Simulation summary

ZrHfO₄ [P2₁], Se replacing O, ordered alloy, 2a site coordinated by 2 Zr, 1 Hf and 1 O at an average distance of 2.21 Å by r²SCAN => Bader charge of the Se atom (defect charge +4) 0.81 e, Bader charge of the Se atom (defect charge +2) -0.07 e, Bader charge of the Se atom (defect charge 0) -1.00 e